Sc15VRu8OsPt7 (R3m), (11-20) surface by PBEsol → surface energy 1.99 J/m2
half-Heusler TaPtGa(311) by PBEsol (remark: may be polar) → surface energy 2.41 J/m2
Ca2LaMoO5N(010) (Cmc2_1) by r2SCAN → surface energy 0.76 J/m2
TaIr4Ge(001) (Cm) by r2SCAN → surface energy 0.64 J/m2
Sc4Ag3Ga (P4/mmm), (112) surface by r2SCAN → surface energy 1.29 J/m2
CaBi2Ta2O9 (Cmc21), (100) surface by r2SCAN → surface energy 0.78 J/m2
Sr15PdSn8O32 (Pm), (100) surface by r2SCAN (remark: may be polar) → surface energy 1.02 J/m2
Ra2P(100) (I-42d) by r2SCAN+D4 → surface energy 0.43 J/m2
ZnAlAsTe(100) (P-42_1m) by r2SCAN → surface energy 0.63 J/m2
Sn2GeN4 (Fd-3m), (310) surface by r2SCAN+rVV10 → surface energy 1.92 J/m2
KNa5As2(110) (Immm) by r2SCAN+rVV10 → surface energy 0.37 J/m2
Ca2NiTeO6(101) (P2_1/c) by r2SCAN → surface energy 1.30 J/m2
byströmite (MgSb2O6), (101)-oriented surface by r2SCAN+rVV10 → surface energy 1.82 J/m2
Cs6Pb5InBr18(110) (P-1) by r2SCAN+rVV10 → surface energy 0.25 J/m2
LaAlN2(11-21) (P3_121) by r2SCAN (remark: may be polar) → surface energy 1.79 J/m2
BaBeO2 (Cmcm), (110) surface by r2SCAN → surface energy 0.27 J/m2
Y2AcS4(130) (Cmcm) by PBEsol → surface energy 0.66 J/m2
CsNi2Te3(0001) (R-3m), spin-restricted by r2SCAN+rVV10 → surface energy 0.20 J/m2
HgCd3Te2Se2(210) (Pmn2_1) by r2SCAN+rVV10 → surface energy 0.32 J/m2
Zr4SiCN4 (R3m), (10-11) surface by r2SCAN → surface energy 2.06 J/m2
Na2HfO3(021) (C2/m) by r2SCAN+rVV10 → surface energy 1.19 J/m2
Na6HfSn2S9 (C2/m), (331) surface by r2SCAN+rVV10 → surface energy 0.49 J/m2
CaMgCdP2(11-20) (P3m1) by r2SCAN → surface energy 0.94 J/m2
AlPoI(111) (P2_1/c) by r2SCAN+rVV10 → surface energy 0.23 J/m2
ZrSn2(011) (Fddd) by r2SCAN → surface energy 0.79 J/m2
Tl2WO6(20-21) (P321) by r2SCAN → surface energy 0.80 J/m2
MnFeGe(11-21) (P-62m) by r2SCAN → surface energy 1.38 J/m2
Nb2Mo7C6O2N2(0001) (P6_3/mmc) by r2SCAN → surface energy 2.26 J/m2
Al4CON2(213) (I-42m) by r2SCAN (remark: may be polar) → surface energy 2.67 J/m2
Cu2Hg2CdBe3Al2Te10(101) (C2) by r2SCAN+rVV10 → surface energy 0.46 J/m2
Mo5PtGe2 (I4/mcm), (112) surface by r2SCAN → surface energy 2.21 J/m2
ZrTi5N5 (Cm), (131) surface by r2SCAN → surface energy 1.60 J/m2